Relaxed structures from a DFT study of Pd on Au's site at the 1/2⟨110⟩ 60° dislocation in Au (Fm-3m)

They can include metastable forms and reference structures, such as a clean host or a free molecule. Learned potentials proposed many of the starting structures, and made any amorphous part.

The defect in the dipole's cell (Au629Pd), relaxed in PBEsol with the first 432 atoms held:
630
Lattice="43.9403 0 -0.7218 1.2405 28.2963 0.7132 0 0 8.6613" pbc="T T T"
Au 30.898 0.944 -0.379
Au 25.762 1.048 -0.359
Au 36.045 0.956 -0.277
Au 20.598 1.246 -0.286
Au 27.482 3.318 -0.309
Au 32.586 3.256 -0.284
Au 22.343 3.484 -0.265
Au 37.706 3.279 -0.156
Au 24.117 5.735 -0.234
Au 41.219 1.049 -0.068
Au 42.842 3.41 -0.025
Au 21.354 15.452 0.074
Au 19.93 20.302 0.224
Au 3.418 10.666 0.269
Au 21.758 22.606 0.272
Au 23.527 24.86 0.304
Au 30.442 26.945 0.264
Au 35.608 26.94 0.29
Au 25.272 27.098 0.326
Au 1.867 8.208 0.388
Au 1.799 15.387 0.369
Au 20.11 27.293 0.397
Au 40.818 26.998 0.543
Au 42.774 22.468 0.58
Au 0.494 5.775 0.713
Au 44.384 24.811 0.692
Au 2.457 1.239 0.805
Au 4.097 3.591 0.917
Au 33.466 0.942 1.093
Au 28.332 0.979 1.065
Au 23.183 1.144 1.118
Au 7.662 1.351 1.085
Au 30.035 3.273 1.136
Au 18.012 1.334 1.193
Au 12.848 1.4 1.218
Au 35.143 3.259 1.212
Au 24.919 3.391 1.15
Au 19.751 3.582 1.217
Au 26.666 5.664 1.198
Au 21.545 5.822 1.233
Au 5.761 5.899 1.224
Au 43.357 8.107 1.224
Au 38.634 0.983 1.28
Au 9.334 3.659 1.262
Au 14.542 3.7 1.284
Au 16.305 5.97 1.303
Au 23.492 8.119 1.263
Au 18.646 8.322 1.307
Au 43.805 1.14 1.448
Au 40.27 3.332 1.357
Au 41.872 5.698 1.374
Au 11.007 5.981 1.366
Au 9.122 8.33 1.445
Au 13.89 8.419 1.369
Au 20.42 10.669 1.357
Au 15.572 10.831 1.417
Au 22.11 13.006 1.426
Au 10.721 10.801 1.496
Au 12.356 13.234 1.533
Au 17.24 13.196 1.471
Au 18.917 15.545 1.533
Au 4.005 22.616 1.545
Au 2.067 27.171 1.468
Au 5.866 10.718 1.619
Au 7.485 13.149 1.627
Au 9.132 15.587 1.625
Au 14.023 15.634 1.564
Au 20.619 17.889 1.6
Au 10.79 18.008 1.618
Au 15.715 18.008 1.606
Au 7.477 20.34 1.625
Au 12.456 20.394 1.639
Au 9.081 22.722 1.625
Au 5.604 24.982 1.56
Au 7.237 27.334 1.633
Au 4.296 8.295 1.67
Au 4.246 15.476 1.737
Au 5.88 17.917 1.686
Au 2.531 20.204 1.712
Au 22.399 20.224 1.661
Au 17.445 20.357 1.665
Au 24.326 22.521 1.693
Au 14.144 22.739 1.703
Au 19.211 22.674 1.725
Au 26.117 24.762 1.71
Au 10.732 25.063 1.705
Au 33.023 26.926 1.703
Au 27.858 27.006 1.732
Au 0.971 10.565 1.813
Au 2.598 13.026 1.765
Au 0.98 17.745 1.847
Au 20.953 24.951 1.775
Au 15.841 25.058 1.786
Au 38.207 26.967 1.826
Au 22.688 27.201 1.808
Au 12.407 27.382 1.825
Au 17.54 27.356 1.858
Au 41.772 24.726 1.986
Au 43.414 27.073 2.108
Au 1.488 3.501 2.22
Au 3.093 5.848 2.314
Au 5.052 1.319 2.366
Au 30.898 0.944 2.508
Au 25.762 1.048 2.528
Au 36.045 0.956 2.61
Au 20.598 1.246 2.601
Au 10.262 1.38 2.627
Au 27.482 3.318 2.578
Au 32.586 3.256 2.603
Au 22.343 3.484 2.622
Au 6.723 3.623 2.591
Au 44.024 20.101 2.555
Au 15.429 1.388 2.66
Au 37.706 3.279 2.731
Au 11.938 3.695 2.737
Au 17.148 3.66 2.698
Au 24.117 5.735 2.653
Au 18.942 5.908 2.709
Au 21.054 8.219 2.725
Au 41.219 1.049 2.819
Au 8.383 5.939 2.796
Au 13.651 5.997 2.784
Au 11.514 8.386 2.846
Au 16.263 8.397 2.781
Au 22.843 10.556 2.78
Au 17.998 10.77 2.828
Au 42.842 3.41 2.863
Au 13.146 10.839 2.897
Au 19.678 13.114 2.891
Au 14.798 13.238 2.943
Au 1.439 22.538 2.922
Au 3.031 24.902 2.941
Au 6.713 8.3 2.967
Au 8.297 10.752 2.992
Au 9.92 13.196 3.019
Au 21.354 15.452 2.961
Au 11.576 15.624 3.033
Au 16.472 15.608 2.99
Au 18.173 17.963 3.049
Au 6.548 22.679 3.028
Au 4.653 27.264 2.984
Au 5.044 13.1 3.134
Au 6.69 15.538 3.118
Au 8.333 17.971 3.086
Au 13.252 18.023 3.052
Au 4.998 20.283 3.091
Au 19.93 20.302 3.111
Au 9.963 20.378 3.069
Au 14.952 20.387 3.098
Au 11.613 22.74 3.112
Au 8.168 25.039 3.072
Au 3.418 10.666 3.156
Au 3.428 17.845 3.199
Au 21.758 22.606 3.159
Au 16.676 22.719 3.165
Au 23.527 24.86 3.191
Au 18.393 25.019 3.232
Au 13.289 25.069 3.204
Au 30.442 26.945 3.151
Au 35.608 26.94 3.177
Au 25.272 27.098 3.213
Au 9.827 27.364 3.191
Au 1.867 8.208 3.275
Au 1.799 15.387 3.256
Au 20.11 27.293 3.284
Au 14.975 27.384 3.3
Au 40.818 26.998 3.43
Au 42.774 22.468 3.467
Au 0.494 5.775 3.6
Au 44.384 24.811 3.579
Au 2.457 1.239 3.692
Au 4.097 3.591 3.804
Au 33.466 0.942 3.98
Au 28.332 0.979 3.952
Au 23.183 1.144 4.005
Au 7.662 1.351 3.972
Au 30.035 3.273 4.023
Au 24.919 3.391 4.037
Au 18.012 1.334 4.08
Au 12.848 1.4 4.105
Au 35.143 3.259 4.099
Au 19.751 3.582 4.104
Au 9.334 3.659 4.149
Au 26.666 5.664 4.085
Au 21.545 5.822 4.12
Au 5.761 5.899 4.111
Au 43.357 8.107 4.111
Au 38.634 0.983 4.167
Au 40.27 3.332 4.244
Au 14.542 3.7 4.171
Au 16.305 5.97 4.191
Au 23.492 8.119 4.15
Au 18.646 8.322 4.194
Au 20.42 10.669 4.245
Au 43.805 1.14 4.335
Au 41.872 5.698 4.261
Au 11.007 5.981 4.253
Au 9.122 8.33 4.332
Au 13.89 8.419 4.257
Au 15.572 10.831 4.304
Au 22.11 13.006 4.313
Au 10.721 10.801 4.383
Au 12.356 13.234 4.42
Au 17.24 13.196 4.358
Au 18.917 15.545 4.42
Au 4.005 22.616 4.433
Au 5.604 24.982 4.447
Au 2.067 27.171 4.355
Au 5.866 10.718 4.506
Au 7.485 13.149 4.514
Au 9.132 15.587 4.512
Au 14.023 15.634 4.451
Au 20.619 17.889 4.487
Au 10.79 18.008 4.505
Au 15.715 18.008 4.493
Au 22.399 20.224 4.548
Au 7.477 20.34 4.512
Au 12.456 20.394 4.526
Au 9.081 22.722 4.512
Au 7.237 27.334 4.52
Au 4.296 8.295 4.557
Au 4.246 15.476 4.624
Au 5.88 17.917 4.573
Au 2.531 20.204 4.599
Au 17.445 20.357 4.552
Au 24.326 22.521 4.58
Au 14.144 22.739 4.59
Au 19.211 22.674 4.612
Au 26.117 24.762 4.597
Au 10.732 25.063 4.592
Au 33.023 26.926 4.59
Au 27.858 27.006 4.62
Au 0.971 10.565 4.7
Au 2.598 13.026 4.652
Au 0.98 17.745 4.734
Au 20.953 24.951 4.662
Au 15.841 25.058 4.673
Au 38.207 26.968 4.713
Au 22.688 27.201 4.695
Au 12.407 27.382 4.712
Au 17.54 27.356 4.746
Au 41.772 24.726 4.873
Au 43.414 27.073 4.996
Au 1.488 3.501 5.107
Au 3.093 5.848 5.201
Au 5.052 1.319 5.253
Au 30.898 0.944 5.395
Au 25.762 1.048 5.415
Au 44.024 20.101 5.442
Au 36.045 0.956 5.497
Au 20.598 1.246 5.488
Au 10.262 1.38 5.514
Au 15.429 1.388 5.547
Au 27.482 3.318 5.465
Au 32.586 3.256 5.49
Au 22.343 3.484 5.51
Au 6.723 3.623 5.478
Au 24.117 5.735 5.54
Au 37.706 3.279 5.618
Au 11.938 3.695 5.624
Au 17.148 3.66 5.586
Au 18.942 5.908 5.596
Au 21.054 8.219 5.612
Au 41.219 1.049 5.706
Au 8.383 5.94 5.683
Au 13.651 5.997 5.671
Au 11.514 8.386 5.733
Au 16.263 8.397 5.668
Au 22.843 10.556 5.667
Au 17.998 10.77 5.715
Au 42.842 3.41 5.75
Au 13.145 10.839 5.784
Au 19.678 13.114 5.778
Au 14.798 13.238 5.83
Au 21.354 15.452 5.848
Au 1.439 22.538 5.809
Au 3.031 24.902 5.828
Au 6.713 8.3 5.855
Au 8.297 10.752 5.879
Au 9.92 13.196 5.906
Au 11.576 15.624 5.92
Au 16.472 15.608 5.877
Au 13.252 18.023 5.939
Au 18.173 17.963 5.936
Au 6.548 22.679 5.916
Au 4.653 27.264 5.871
Au 3.418 10.666 6.043
Au 5.044 13.1 6.021
Au 6.69 15.538 6.005
Au 8.333 17.971 5.973
Au 4.998 20.283 5.978
Au 19.93 20.302 5.998
Au 9.963 20.378 5.956
Au 14.952 20.387 5.985
Au 21.758 22.606 6.046
Au 11.613 22.74 5.999
Au 8.168 25.039 5.959
Au 30.442 26.945 6.038
Au 1.799 15.387 6.143
Au 3.428 17.845 6.086
Au 16.676 22.719 6.052
Au 23.527 24.86 6.078
Au 18.393 25.019 6.119
Au 13.289 25.069 6.091
Au 35.608 26.94 6.064
Au 25.272 27.098 6.1
Au 9.827 27.364 6.078
Au 1.867 8.208 6.162
Au 20.11 27.293 6.171
Au 14.975 27.384 6.187
Au 40.818 26.998 6.317
Au 42.774 22.468 6.354
Au 0.494 5.775 6.487
Au 44.384 24.811 6.466
Au 2.457 1.239 6.579
Au 4.097 3.591 6.692
Au 28.332 0.979 6.839
Au 33.466 0.942 6.867
Au 23.183 1.144 6.893
Au 7.662 1.351 6.859
Au 30.035 3.273 6.91
Au 24.919 3.391 6.925
Au 18.012 1.334 6.968
Au 12.848 1.4 6.992
Au 35.143 3.259 6.987
Au 19.751 3.582 6.991
Au 9.334 3.659 7.037
Au 26.666 5.664 6.973
Au 21.545 5.822 7.007
Au 5.761 5.899 6.998
Au 23.492 8.119 7.038
Au 43.357 8.107 6.999
Au 38.634 0.983 7.053
Au 40.27 3.332 7.131
Au 14.542 3.7 7.058
Au 41.872 5.698 7.149
Au 11.007 5.981 7.14
Au 16.305 5.97 7.078
Au 18.646 8.322 7.081
Au 13.89 8.419 7.144
Au 20.42 10.669 7.131
Au 43.805 1.14 7.223
Au 9.122 8.33 7.219
Au 15.572 10.831 7.191
Au 22.11 13.006 7.2
Au 17.24 13.196 7.245
Au 2.067 27.171 7.242
Au 10.721 10.801 7.27
Au 12.356 13.234 7.307
Au 18.917 15.545 7.307
Au 14.023 15.634 7.338
Au 4.005 22.616 7.32
Au 5.604 24.982 7.334
Au 4.296 8.295 7.444
Au 5.866 10.718 7.393
Au 7.485 13.149 7.402
Au 9.132 15.587 7.399
Au 20.619 17.889 7.374
Au 10.79 18.008 7.392
Au 15.715 18.008 7.38
Au 22.399 20.224 7.435
Au 7.477 20.34 7.399
Au 12.456 20.394 7.413
Au 17.445 20.357 7.439
Au 9.081 22.722 7.399
Au 7.237 27.334 7.407
Au 2.598 13.026 7.539
Au 4.246 15.476 7.511
Au 5.88 17.917 7.461
Au 2.531 20.204 7.486
Au 24.326 22.521 7.468
Au 14.144 22.739 7.477
Au 19.211 22.674 7.499
Au 26.117 24.762 7.485
Au 20.953 24.951 7.549
Au 10.732 25.063 7.479
Au 33.023 26.926 7.478
Au 27.858 27.006 7.507
Au 0.971 10.565 7.586
Au 0.98 17.745 7.621
Au 15.841 25.058 7.56
Au 38.207 26.967 7.601
Au 22.688 27.201 7.582
Au 12.407 27.382 7.599
Au 17.54 27.356 7.633
Au 41.772 24.726 7.76
Au 43.414 27.073 7.883
Au 1.488 3.502 7.994
Au 5.052 1.319 8.14
Au 3.093 5.848 8.088
Au 44.024 20.101 8.33
Au 10.262 1.38 8.401
Au 15.429 1.388 8.434
Au 6.723 3.623 8.365
Au 11.938 3.695 8.511
Au 17.148 3.66 8.472
Au 18.942 5.908 8.483
Au 21.054 8.219 8.499
Au 8.383 5.939 8.569
Au 13.651 5.997 8.558
Au 11.514 8.386 8.62
Au 16.263 8.397 8.555
Au 22.843 10.556 8.554
Au 17.998 10.77 8.602
Au 6.713 8.3 8.741
Au 13.146 10.839 8.671
Au 19.678 13.114 8.665
Au 14.798 13.238 8.717
Au 1.439 22.538 8.695
Au 3.031 24.902 8.715
Au 8.297 10.752 8.766
Au 9.92 13.196 8.793
Au 11.576 15.624 8.807
Au 16.472 15.608 8.764
Au 13.252 18.023 8.826
Au 18.173 17.963 8.823
Au 9.963 20.378 8.843
Au 6.548 22.679 8.802
Au 8.168 25.039 8.846
Au 4.653 27.264 8.757
Au 5.044 13.1 8.908
Au 6.69 15.538 8.892
Au 8.333 17.971 8.86
Au 4.998 20.283 8.865
Au 14.952 20.387 8.872
Au 11.613 22.74 8.886
Au 16.676 22.719 8.939
Au 3.428 17.845 8.973
Au 18.393 25.019 9.006
Au 13.289 25.069 8.977
Au 9.827 27.364 8.965
Au 14.975 27.384 9.074
Au 42.463 10.468 -0.263
Au 44.092 12.924 -0.32
Au 29.204 5.615 -0.242
Au 34.266 5.586 -0.191
Au 30.935 7.946 -0.175
Au 25.959 8.037 -0.188
Au 40.888 8.032 -0.16
Au 37.556 10.35 -0.154
Au 39.199 12.78 -0.182
Au 40.842 15.215 -0.198
Au 42.471 17.646 -0.218
Au 39.33 5.637 -0.107
Au 35.921 7.948 -0.144
Au 32.639 10.316 -0.126
Au 27.722 10.376 -0.125
Au 29.426 12.73 -0.064
Au 34.311 12.725 -0.106
Au 35.956 15.12 -0.092
Au 37.592 17.562 -0.062
Au 24.543 12.894 -0.036
Au 31.113 15.09 -0.027
Au 26.222 15.23 0.034
Au 32.757 17.459 0.017
Au 39.179 20.021 -0.03
Au 27.902 17.571 0.098
Au 23.054 17.79 0.145
Au 29.642 19.937 0.143
Au 34.388 19.923 0.077
Au 32.208 22.325 0.142
Au 37.483 22.377 0.121
Au 24.843 20.126 0.2
Au 26.924 22.433 0.217
Au 33.929 24.625 0.184
Au 28.72 24.678 0.229
Au 39.145 24.695 0.317
Au 31.736 5.59 1.219
Au 40.01 10.399 1.248
Au 41.645 12.838 1.199
Au 43.291 15.286 1.171
Au 36.797 5.6 1.296
Au 33.429 7.937 1.285
Au 28.442 7.979 1.258
Au 38.408 7.98 1.303
Au 30.177 10.326 1.319
Au 35.097 10.325 1.309
Au 25.276 10.454 1.324
Au 36.754 12.737 1.309
Au 38.398 15.168 1.308
Au 40.022 17.599 1.316
Au 41.595 20.022 1.274
Au 31.87 12.696 1.367
Au 26.98 12.797 1.393
Au 33.537 15.087 1.382
Au 35.174 17.514 1.433
Au 28.663 15.141 1.452
Au 23.788 15.341 1.499
Au 30.33 17.497 1.506
Au 36.774 19.986 1.484
Au 25.48 17.677 1.568
Au 32.017 19.894 1.552
Au 27.256 20.021 1.618
Au 34.855 22.337 1.558
Au 29.555 22.363 1.623
Au 31.327 24.628 1.64
Au 40.107 22.419 1.679
Au 36.533 24.658 1.654
Au 29.204 5.615 2.645
Au 42.463 10.468 2.625
Au 44.091 12.924 2.567
Au 34.266 5.585 2.696
Au 30.934 7.944 2.713
Au 35.92 7.95 2.743
Au 25.958 8.038 2.699
Au 40.888 8.032 2.727
Au 37.554 10.351 2.733
Au 39.197 12.78 2.705
Au 40.842 15.215 2.69
Au 42.47 17.647 2.669
Au 39.329 5.638 2.78
Au 32.638 10.308 2.763
Au 27.72 10.376 2.763
Au 29.423 12.729 2.824
Au 34.312 12.706 2.789
Au 35.963 15.124 2.805
Au 37.595 17.565 2.827
Au 24.543 12.894 2.852
Au 31.103 15.092 2.871
Au 26.222 15.23 2.921
Au 32.753 17.478 2.915
Au 39.18 20.022 2.857
Au 27.904 17.571 2.984
Au 23.054 17.79 3.031
Au 29.644 19.937 3.03
Au 34.388 19.929 2.966
Au 32.207 22.323 3.029
Au 37.483 22.378 3.009
Au 24.843 20.126 3.087
Au 26.924 22.434 3.104
Au 33.929 24.625 3.072
Au 28.72 24.678 3.115
Au 39.144 24.695 3.205
Au 31.736 5.589 4.106
Au 28.442 7.979 4.146
Au 40.01 10.399 4.134
Au 41.644 12.838 4.085
Au 43.291 15.285 4.058
Au 36.797 5.6 4.183
Au 33.43 7.936 4.172
Au 38.407 7.98 4.19
Au 30.177 10.327 4.207
Au 35.097 10.326 4.201
Au 25.276 10.454 4.212
Au 36.753 12.737 4.199
Au 38.398 15.169 4.198
Au 40.023 17.6 4.204
Au 41.596 20.022 4.162
Au 31.869 12.698 4.254
Au 26.981 12.797 4.281
Au 28.663 15.143 4.343
Au 33.533 15.092 4.301
Au 35.173 17.515 4.32
Au 23.788 15.341 4.386
Au 30.33 17.498 4.397
Au 32.016 19.896 4.444
Au 36.775 19.987 4.372
Au 34.855 22.336 4.445
Au 25.479 17.677 4.454
Au 27.256 20.022 4.504
Au 29.555 22.363 4.51
Au 31.327 24.628 4.527
Au 36.533 24.658 4.542
Au 40.107 22.419 4.565
Au 29.204 5.615 5.533
Au 42.462 10.468 5.511
Au 44.091 12.924 5.454
Au 34.266 5.586 5.583
Au 30.935 7.946 5.6
Au 35.92 7.948 5.63
Au 25.959 8.037 5.587
Au 40.888 8.032 5.613
Au 37.556 10.35 5.62
Au 39.199 12.779 5.591
Au 40.842 15.215 5.577
Au 42.471 17.646 5.556
Au 39.33 5.637 5.667
Au 32.639 10.314 5.652
Au 27.722 10.377 5.651
Au 29.426 12.732 5.713
Au 34.309 12.727 5.687
Au 24.543 12.894 5.739
Au 35.954 15.123 5.701
Au 37.592 17.564 5.715
Au 39.18 20.022 5.745
Au 31.113 15.096 5.769
Au 26.222 15.231 5.808
Au 32.756 17.461 5.811
Au 27.902 17.572 5.87
Au 23.054 17.79 5.918
Au 29.642 19.938 5.917
Au 34.388 19.921 5.855
Au 32.208 22.325 5.916
Au 37.483 22.377 5.897
Au 24.843 20.126 5.974
Au 26.923 22.433 5.991
Au 33.93 24.626 5.959
Au 28.72 24.677 6.003
Au 39.145 24.695 6.092
Au 43.291 15.285 6.945
Au 31.736 5.591 6.993
Au 28.444 7.98 7.032
Au 40.011 10.398 7.022
Au 41.644 12.838 6.972
Au 41.596 20.022 7.049
Au 36.797 5.599 7.07
Au 33.43 7.938 7.06
Au 38.408 7.979 7.076
Au 30.181 10.333 7.094
Au 35.098 10.326 7.085
Au 25.276 10.455 7.098
Au 31.88 12.721 7.142
Au 36.757 12.733 7.084
Au 38.399 15.166 7.083
Au 40.023 17.599 7.091
Au 26.981 12.798 7.168
Au 28.661 15.143 7.228
Pd 33.536 15.091 7.173
Au 35.165 17.489 7.207
Au 23.787 15.342 7.273
Au 30.326 17.5 7.283
Au 25.479 17.677 7.342
Au 32.015 19.896 7.329
Au 36.773 19.979 7.258
Au 34.853 22.334 7.331
Au 27.255 20.021 7.392
Au 29.554 22.363 7.397
Au 31.326 24.628 7.414
Au 36.532 24.657 7.429
Au 40.107 22.418 7.453
